Relaxed structures from a DFT study of the aqueous equilibrium [Fe(C6H5O7)(H2O)3]⁻ ⇌ [Fe(C6H5O7)(OH)(H2O)2]²⁻ + H⁺; ligand, in any protonation state: citrate

They can include metastable forms and fragments. Learned potentials proposed many of the starting structures.

A dissolved species (6 C, 1 Fe, 10 H and 10 O atoms, charge -2, quintet), relaxed in B3LYP-D4 in a continuum of water:
27
pbc="F F F"
Fe 0.273 -1.017 1.379
O 0.79 0.627 0.007
C -0.028 0.479 -1.163
C -0.124 1.843 -1.869
C -0.64 2.977 -0.973
O -1.294 3.908 -1.499
O -0.338 2.919 0.266
C 0.629 -0.552 -2.088
C 0.858 -1.977 -1.566
O 1.292 -2.808 -2.4
O 0.621 -2.267 -0.349
C -1.448 -0.014 -0.745
O -1.564 -0.49 0.431
O -2.373 0.065 -1.576
H 0.891 2.128 -2.197
H -0.747 1.765 -2.767
H 1.616 -0.162 -2.386
H 0.038 -0.631 -3.013
O -0.872 -2.649 2.397
O 1.981 -1.323 2.29
O -0.501 0.449 2.99
H 0.501 1.511 0.383
H -0.596 -3.542 2.136
H -0.811 -2.642 3.366
H 2.346 -0.544 2.732
H 0.187 0.645 3.646
H -0.688 1.303 2.568

A dissolved species (6 C, 1 Fe, 12 H and 11 O atoms, charge -2, quintet), relaxed in B3LYP-D4 in a continuum of water:
30
pbc="F F F"
Fe 1.802 0.17 0.539
O -0.181 -0.515 -0.086
C -1.148 0.519 -0.331
C -1.157 0.842 -1.848
C -0.968 -0.414 -2.706
O -1.977 -1.098 -3.007
O 0.221 -0.697 -3.06
C -2.519 0.038 0.173
C -2.512 -0.434 1.632
O -3.469 -0.14 2.378
O -1.511 -1.151 1.995
C -0.694 1.823 0.386
O 0.537 1.895 0.693
O -1.532 2.73 0.565
H -2.109 1.33 -2.095
H -0.342 1.543 -2.072
H -3.263 0.831 0.039
H -2.831 -0.822 -0.442
O 2.179 0.43 -1.665
O 1.083 -0.356 2.68
O 3.573 0.791 1.057
O 2.26 -2.021 0.315
H -0.544 -1.003 0.714
H 2.994 -0.014 -1.942
H 1.449 0.012 -2.216
H 1.103 0.441 3.233
H 0.131 -0.595 2.623
H 3.874 0.482 1.923
H 2.811 -2.379 1.029
H 2.737 -2.238 -0.502

A dissolved species (6 C, 1 Fe, 8 H and 9 O atoms, charge -2, quintet), relaxed in B3LYP-D4 in a continuum of water:
24
pbc="F F F"
Fe -1.075 -1.13 -1.232
O 0.888 -0.548 -0.374
C 0.593 0.484 0.581
C 0.141 -0.181 1.887
C -1.035 -1.166 1.859
O -1.441 -1.581 2.965
O -1.543 -1.544 0.748
C 1.868 1.309 0.825
C 2.48 1.906 -0.449
O 2.344 1.234 -1.524
O 3.103 2.99 -0.364
C -0.543 1.4 0.022
O -0.72 2.515 0.541
O -1.245 0.927 -0.936
H -0.097 0.598 2.625
H 0.999 -0.741 2.295
H 2.627 0.638 1.263
H 1.674 2.103 1.556
O -0.532 -2.309 -2.647
O -3.241 -1.252 -1.703
H 1.459 -0.076 -1.052
H 0.423 -2.455 -2.707
H -3.483 -0.998 -2.608
H -3.646 -2.124 -1.57

A dissolved species (6 C, 1 Fe, 12 H and 11 O atoms, charge -2, quintet), relaxed in B3LYP-D4 in a continuum of water:
30
pbc="F F F"
Fe -0.853 1.142 0.284
O 0.09 -0.463 0.872
C 0.851 -1.173 -0.056
C 0.429 -2.669 -0.122
C -0.84 -3.033 -0.897
O -0.81 -4.084 -1.593
O -1.876 -2.304 -0.793
C 2.349 -1.152 0.371
C 2.814 0.244 0.771
O 2.789 1.15 -0.127
O 3.182 0.446 1.957
C 0.702 -0.562 -1.485
O -0.054 0.457 -1.597
O 1.294 -1.105 -2.446
H 1.251 -3.27 -0.532
H 0.28 -2.997 0.921
H 2.978 -1.521 -0.455
H 2.473 -1.833 1.225
O -2.03 2.726 -0.722
O -2.769 -0.021 0.134
O 0.732 2.736 0.45
O -1.571 1.837 2.244
H -1.519 3.453 -1.113
H -2.587 2.394 -1.445
H -2.4 -0.899 -0.182
H -3.367 0.268 -0.572
H 1.569 2.239 0.225
H 0.661 3.423 -0.231
H -1.236 2.694 2.55
H -2.532 1.876 2.366

A dissolved species (6 C, 1 Fe, 10 H and 10 O atoms, charge -2, quintet), relaxed in B3LYP-D4 in a continuum of water:
27
pbc="F F F"
Fe -0.629 0.027 1.616
O -0.042 -0.999 -0.245
C 0.201 0.014 -1.233
C 1.122 -0.572 -2.318
C 2.439 -1.145 -1.777
O 2.406 -1.678 -0.618
O 3.46 -1.093 -2.503
C -1.143 0.427 -1.845
C -2.236 0.987 -0.922
O -3.276 1.401 -1.487
O -2.07 1.008 0.34
C 0.878 1.246 -0.558
O 0.821 1.304 0.713
O 1.412 2.105 -1.286
H 0.586 -1.403 -2.807
H 1.33 0.181 -3.087
H -0.964 1.173 -2.634
H -1.575 -0.455 -2.346
O 1.197 -0.792 2.75
O -1.769 -1.323 2.464
O -0.812 1.627 3.186
H 0.852 -1.443 -0.142
H 1.878 -1.035 2.102
H 0.991 -1.622 3.209
H -2.683 -1.312 2.147
H -0.694 1.307 4.094
H -1.678 2.065 3.187

A dissolved species (6 C, 1 Fe, 12 H and 11 O atoms, charge -2, quintet), relaxed in B3LYP-D4 in a continuum of water:
30
pbc="F F F"
Fe 1.815 0.193 0.505
O -0.193 -0.492 -0.056
C -1.157 0.546 -0.299
C -1.171 0.865 -1.815
C -1.035 -0.395 -2.675
O -2.07 -1.045 -2.965
O 0.139 -0.718 -3.045
C -2.527 0.071 0.215
C -2.517 -0.37 1.684
O -3.487 -0.084 2.416
O -1.502 -1.054 2.068
C -0.698 1.849 0.416
O 0.533 1.922 0.717
O -1.538 2.755 0.601
H -2.109 1.385 -2.051
H -0.336 1.539 -2.047
H -3.274 0.858 0.065
H -2.837 -0.803 -0.382
O 2.15 0.363 -1.705
O 1.141 -0.307 2.643
O 3.561 0.93 0.958
O 2.303 -1.982 0.286
H -0.54 -0.955 0.764
H 2.943 -0.116 -1.988
H 1.394 -0.037 -2.236
H 1.566 -1.099 3.007
H 0.181 -0.518 2.633
H 3.642 1.245 1.869
H 2.892 -2.335 0.971
H 2.729 -2.209 -0.556

A dissolved species (6 C, 1 Fe, 8 H and 9 O atoms, charge -2, quintet), relaxed in B3LYP-D4 in a continuum of water:
24
pbc="F F F"
Fe 0.611 1.877 0.648
O 0.251 -0.253 0.983
C -0.582 -0.718 -0.086
C 0.25 -0.918 -1.372
C 1.108 0.236 -1.9
O 1.304 1.283 -1.19
O 1.618 0.085 -3.03
C -1.228 -2.047 0.339
C -0.229 -3.112 0.823
O -0.536 -4.318 0.67
O 0.84 -2.709 1.388
C -1.661 0.369 -0.333
O -1.403 1.541 0.105
O -2.688 0.059 -0.965
H -0.416 -1.238 -2.187
H 0.95 -1.754 -1.205
H -1.914 -1.855 1.181
H -1.827 -2.459 -0.483
O 1.233 2.418 2.386
O 0.611 3.951 -0.162
H 0.748 -1.07 1.288
H 1.331 1.694 3.021
H 1.489 4.339 -0.308
H 0.141 4.597 0.389

A dissolved species (6 C, 1 Fe, 14 H and 12 O atoms, charge -2, quintet), relaxed in B3LYP-D4 in a continuum of water:
33
pbc="F F F"
Fe -0.23 -1.935 -0.499
O -0.083 0.04 0.395
C -0.314 1.451 0.318
C 0.406 2.094 1.526
C 0.038 1.479 2.884
O -0.157 0.214 2.916
O -0.017 2.221 3.889
C 0.209 1.99 -1.031
C 1.648 1.571 -1.339
O 1.815 0.538 -2.076
O 2.592 2.239 -0.86
C -1.84 1.783 0.396
O -2.146 2.999 0.405
O -2.671 0.831 0.447
H 0.22 3.174 1.545
H 1.491 1.946 1.402
H -0.455 1.634 -1.83
H 0.153 3.085 -1
O -2.393 -1.684 -0.17
O 2.039 -1.733 -0.581
O -0.336 -0.927 -2.488
O -0.29 -3.79 -1.087
O -0.084 -2.541 1.726
H 0.786 -2.928 1.908
H -2.48 -0.71 0.076
H 2.444 -2.459 -1.081
H 0.362 -4.016 -1.765
H -0.173 -1.565 -3.2
H 0.472 -0.331 -2.465
H -2.901 -1.787 -0.988
H 2.166 -0.929 -1.14
H -0.101 -0.131 1.389
H -0.171 -1.821 2.378

A dissolved species (6 C, 1 Fe, 10 H and 10 O atoms, charge -2, quintet), relaxed in B3LYP-D4 in a continuum of water:
27
pbc="F F F"
Fe 0.245 -1.021 1.402
O 0.776 0.619 0.042
C -0.026 0.478 -1.14
C -0.121 1.849 -1.831
C -0.661 2.967 -0.928
O -1.318 3.897 -1.451
O -0.374 2.897 0.313
C 0.648 -0.54 -2.066
C 0.877 -1.968 -1.55
O 1.329 -2.79 -2.382
O 0.621 -2.266 -0.34
C -1.45 -0.027 -0.746
O -1.58 -0.516 0.422
O -2.363 0.056 -1.59
H 0.896 2.147 -2.14
H -0.73 1.777 -2.74
H 1.637 -0.142 -2.348
H 0.07 -0.615 -2.999
O -0.857 -2.638 2.458
O 1.919 -1.298 2.381
O -0.585 0.476 2.97
H 0.478 1.498 0.423
H -0.519 -3.532 2.289
H -0.89 -2.558 3.424
H 2.661 -0.778 2.042
H 0.118 0.73 3.588
H -0.802 1.297 2.497

A dissolved species (6 C, 1 Fe, 10 H and 10 O atoms, charge -2, quintet), relaxed in B3LYP-D4 in a continuum of water:
27
pbc="F F F"
Fe 0.296 -1.012 1.358
O 0.798 0.636 -0.017
C -0.025 0.487 -1.183
C -0.133 1.852 -1.885
C -0.654 2.979 -0.983
O -1.318 3.906 -1.504
O -0.347 2.919 0.254
C 0.632 -0.539 -2.113
C 0.888 -1.959 -1.588
O 1.33 -2.785 -2.423
O 0.663 -2.25 -0.369
C -1.441 -0.013 -0.757
O -1.547 -0.491 0.419
O -2.372 0.063 -1.581
H 0.879 2.145 -2.215
H -0.759 1.771 -2.782
H 1.611 -0.137 -2.425
H 0.031 -0.629 -3.03
O -0.87 -2.634 2.385
O 2.021 -1.311 2.237
O -0.458 0.455 2.976
H 0.505 1.517 0.364
H -0.495 -3.52 2.253
H -0.93 -2.53 3.348
H 2.115 -0.889 3.102
H 0.241 0.666 3.615
H -0.659 1.303 2.546

A dissolved species with 12 outer waters (6 C, 1 Fe, 34 H and 22 O atoms, charge -2, quintet), relaxed in B3LYP-D4 in a continuum of water:
63
pbc="F F F"
Fe 0.562 -0.649 1.014
O 0.986 0.692 -0.728
C -0.077 0.551 -1.683
C -0.098 1.797 -2.588
C -0.219 3.106 -1.81
O -0.951 4.028 -2.251
O 0.457 3.196 -0.732
C 0.184 -0.698 -2.536
C 0.439 -2.041 -1.85
O 0.568 -3.034 -2.617
O 0.532 -2.131 -0.59
C -1.42 0.395 -0.906
O -1.334 -0.089 0.265
O -2.495 0.726 -1.448
H 0.861 1.831 -3.131
H -0.899 1.716 -3.33
H 1.07 -0.503 -3.162
H -0.656 -0.835 -3.234
O -0.433 -2.103 2.265
O 2.477 -0.851 1.535
O 0.179 0.943 2.597
H 0.989 1.669 -0.499
H -0.08 -3.012 2.218
H -0.691 -1.882 3.181
H 3.041 -0.692 0.757
H 1.07 1.188 2.945
H -0.243 1.774 2.251
O 2.83 1.111 3.24
H 3.06 0.744 4.107
H 2.799 0.321 2.611
O 1.362 -5.466 -1.544
H 1.08 -4.606 -1.937
H 1.288 -5.299 -0.583
O -1.027 3.166 1.588
H -1.921 2.865 1.299
H -0.505 3.234 0.757
O -3.373 2.863 -3.057
H -3.134 2.041 -2.581
H -2.574 3.413 -2.908
O 3.566 -0.227 -1.178
H 2.662 0.156 -1.142
H 4.157 0.539 -1.227
O -1.906 5.653 -0.206
H -1.736 5.109 0.581
H -1.536 5.113 -0.944
O -3.336 -0.167 2.149
H -2.651 -0.239 1.444
H -2.822 -0.238 2.98
O 0.901 -4.302 1.065
H 1.742 -4.044 1.514
H 0.764 -3.588 0.398
O 3.155 -3.275 2.295
H 3.095 -3.306 3.262
H 2.907 -2.328 2.044
O -3.557 2.283 0.795
H -3.348 1.852 -0.058
H -3.616 1.52 1.413
O -1.43 -0.469 4.249
H -1.404 -0.228 5.186
H -0.812 0.15 3.783
O 0.448 -2.823 -5.335
H 0.487 -2.892 -4.348
H 0.568 -3.731 -5.649

A dissolved species with 12 outer waters (6 C, 1 Fe, 34 H and 22 O atoms, charge -2, quintet), relaxed in B3LYP-D4 in a continuum of water:
63
pbc="F F F"
Fe 1.004 -0.582 1.434
O 1.227 0.978 -0.103
C 0.337 0.666 -1.186
C 0.081 1.936 -2.012
C -0.57 3.063 -1.213
O -1.288 3.899 -1.809
O -0.333 3.094 0.04
C 0.987 -0.403 -2.073
C 1.232 -1.791 -1.488
O 1.391 -2.735 -2.311
O 1.298 -1.958 -0.235
C -0.995 0.132 -0.586
O -0.941 -0.33 0.596
O -2.032 0.172 -1.284
H 1.053 2.305 -2.38
H -0.531 1.701 -2.891
H 1.97 -0.02 -2.394
H 0.387 -0.522 -2.984
O 0.302 -2.206 2.759
O 2.866 -0.693 2.162
O 0.422 0.845 3.087
H 0.867 1.828 0.258
H 0.719 -3.03 2.4
H 0.716 -2.053 3.628
H 3.454 0.033 1.913
H 0.83 0.456 3.887
H -0.553 0.94 3.283
O -4.174 1.129 0.133
H -4.917 1.357 -0.446
H -3.48 0.749 -0.459
O -1.959 3.59 -4.433
H -2.261 4.468 -4.71
H -1.699 3.703 -3.483
O 1.634 -4.157 1.364
H 1.513 -3.516 0.624
H 2.521 -3.912 1.72
O -3.247 -0.857 1.983
H -3.863 -0.299 1.47
H -2.413 -0.782 1.46
O -2.189 1.222 3.533
H -2.355 1.943 2.875
H -2.62 0.439 3.12
O 2.808 -2.189 -4.646
H 2.302 -2.381 -3.824
H 3.277 -3.013 -4.842
O 2.023 -0.847 4.673
H 2.675 -0.731 5.379
H 2.52 -0.765 3.807
O -2.68 3.053 1.535
H -3.249 2.456 1
H -1.846 3.129 1.019
O 4.014 -3.062 2.27
H 3.617 -2.136 2.233
H 4.209 -3.214 3.206
O -2.161 -0.516 -4.004
H -1.629 -1.34 -4.058
H -2.071 -0.226 -3.072
O 1.07 3.503 2.494
H 0.614 3.577 1.635
H 0.903 2.57 2.755
O -0.654 -2.904 -4.193
H 0.093 -2.845 -3.553
H -0.226 -2.92 -5.063
